DFT results

- wurtzite gallium nitride, Cd atom occupying a Ga lattice site complexed with a Mg atom occupying a Ga lattice site (Cd_Ga–Mg_Ga), charge 0, spin 1, about Cs symmetry, nucleus: Cd with 4 N at 2.12 to 2.21 Å, part of the defect, 2.21 Å from the atom with the most spin: HSE06 hybrid DFT (remark: the isotropic part lacks core polarization) isotropic ¹¹¹Cd hyperfine coupling a 461 MHz, axial ¹¹¹Cd hyperfine coupling b (A∥ = a + 2b) 22.4 MHz